Q: What does DFT-PBEsol give for BiInAu (112̄0) (space group P3m1) (thickness t = 7.0 Å) (remark: doubtful)?
A: The density of states within about 0.2 eV of the Fermi level is 0.459 states/eV per atom.

Task: estimate the DFT (r2SCAN) result for InRu₃Nb₂ (110) (space group P4/mmm) (thickness t = 6.7 Å).
Answer: density of states within about 0.2 eV of the Fermi level 0.641 states/eV per atom

Task: estimate the hybrid DFT (HSE06) result for Co₄LaCaP₄ (101) (space group P4/mmm) (thickness t = 3.5 Å).
Answer: density of states within about 0.2 eV of the Fermi level 0.201 states/eV per atom, spin polarisation near the Fermi level 96.07 % and largest spin moment on one atom 1.419 μB

Task: estimate the hybrid DFT (HSE06) result for Ag₇Pd₂ (101̄0) (space group P3̄1m) (thickness t = 12.8 Å) (remark: doubtful).
Answer: density of states within about 0.2 eV of the Fermi level 0.301 states/eV per atom

Q: What does GAM give for the (001) surface of Ag2Zn3Ga2 (space group C2/m) (13.0 Å film)?
A: The density of states within about 0.2 eV of the Fermi level is 0.268 states/eV per atom.

Q: What does r²SCAN+rVV10 give for PtCaGe (100) (space group Imm2) (thickness t = 6.5 Å)?
A: The density of states within about 0.2 eV of the Fermi level is 0.427 states/eV per atom.

Task: estimate the hybrid DFT (HSE06) result for Al₃CuPd₂ (112̄0) (space group P3̄m1) (thickness t = 8.5 Å).
Answer: density of states within about 0.2 eV of the Fermi level 0.267 states/eV per atom

Q: What does DFT (r2SCAN) give for the (11-20) surface of V2CoNi2Si4 (space group P3m1) (7.5 Å film)?
A: The density of states within about 0.2 eV of the Fermi level is 0.458 states/eV per atom, the spin polarisation near the Fermi level is 53.70 % and the largest spin moment on one atom is 2.553 μB.